Calculated properties

| crystal | system | method | remark | result |
|---|---|---|---|---|
| reaction cyclo[CH(SiI)CHCHCHCH]* → cyclo[CH(Si)CHCHCHCH]* + I* on Si-terminated hexagonal MoSi2(10-11) | - | r2SCAN+rVV10//rev-vdW-DF2 | not checked against measurements; the surface itself rearranges | reaction energy (each species adsorbed separately) -0.65 eV |
| bare tungsten(110) | reaction [C6H5N]H* + Hf(MeCp)2Me(OMe) → [C6H5N]Hf(MeCp)2(OMe)* + CH4 (Hf(MeCp)2Me(OMe) = methoxo(methyl)bis(methylcyclopentadienyl)hafnium) at a full inhibitor layer of aniline (bound by aniline → C6H6N* + ½ H2; 2.0 per nm²), cell footprint 1.48 nm² | optB88-vdW//r2SCAN+rVV10 | not checked against measurements | reaction energy (from the separated reactants to the adsorbed products) -2.10 eV; reaction energy (from the separated reactants to the separated products) -1.80 eV |